Computed values

According to PBE, the (010) RhCo$_{2}$ surface (Immm) (thickness t = 9.0 Å) has a surface energy of 2.3 J/m².
According to vdW-DF-cx, the (110) Li$_{4}$SrN$_{2}$ surface (I4$_{1}$/amd) (thickness t = 6.7 Å) (remark: doubtful: it includes the strain energy of another functional's geometry) has a surface energy of 1.5 J/m².
According to r²SCAN, the (100) IrCuAl$_{4}$ surface (I422) (thickness t = 12.1 Å) (remark: doubtful: it includes the strain energy of another functional's geometry) has a surface energy of 1.7 J/m².
According to PBEsol, the (100) B27 titanium monosilicide surface (thickness t = 16.1 Å) has a surface energy of 2.6 J/m².
At the PBE+D3 level, the (001) surface of KF (Fm-3m) (8.1 Å film) shows a surface energy of 0.3 J/m².
At the PET-OMat-S+D3(BJ) (machine-learned potential) level, a (001)-oriented surface of CaSnO$_{3}$ (calcium stannate) (Pnma) (thickness t = 8.4 Å) shows a surface energy of 1.5 J/m².
According to PBE, the (11$\bar{2}$0) HfSiC$_{2}$ surface (P3m1) (thickness t = 6.6 Å) has a surface energy of 1.5 J/m².
At the r²SCAN level, the (100) surface of InGa2PAs2 (Imm2) (4.1 Å film) shows a surface energy of 0.6 J/m².
Measurements on SiO2 (quartz, P3121) find a mean surface energy of 0.78 J/m² (powder). According to RPBE, a (0001)-oriented surface of low quartz (silica) (thickness t = 7.3 Å) (remark: doubtful: it includes the strain energy of another functional's geometry) has a surface energy of 2.1 J/m².
According to PBEsol, the Ge3 S1 Se1 Te1(0 1 0) surface (Cm) (10.0 Å thick layer) (remark: doubtful: it includes the strain energy of another functional's geometry) has a surface energy of 0.3 J/m².
According to PET-MAD-S 1.6 (machine-learned potential), the (110) MgAg$_{2}$La surface (Fm$\bar{3}$m) (thickness t = 5.0 Å) has a surface energy of 0.8 J/m².
According to EAM (force field), the (110) PdNiAg$_{2}$ surface (Pmmm) (thickness t = 4.6 Å) has a surface energy of 1.1 J/m².
According to PET-OMAD-S (machine-learned potential), the (010) WSiGe surface (Cmmm) (thickness t = 11.9 Å) has a surface energy of 1.9 J/m².
At the PBEsol level, the (101) RuNiSi$_{4}$ surface (P4/mmm) (thickness t = 9.5 Å) shows a surface energy of 1.4 J/m².
Experiment gives Bi (phase not stated) a mean surface energy of 0.521 J/m² (512 K, in vacuum or argon). According to PBE+D3(BJ), the (0001) bismuth-I surface (thickness t = 7.8 Å) (remark: doubtful: it includes the strain energy of another functional's geometry) has a surface energy of 0.4 J/m².
Experiment gives the (110) surface of InP (F-43m) a surface energy of 0.86 J/m² (single crystal, (110) face, indentation bend fracture). According to PET-OMAD-S (machine-learned potential), the (110) zinc-blende indium phosphide surface (thickness t = 14.5 Å) has a surface energy of 0.7 J/m².